crystal; symmetry; functional; mean plasma frequency [eV]
hexagonal NbS₄Ti; P6₃/mmc, #194; r²SCAN+rVV10, from the Fermi surface; 0.71
tetragonal NSn₂Th; P4/nmm, #129; r²SCAN+rVV10, from the Fermi surface; 6.05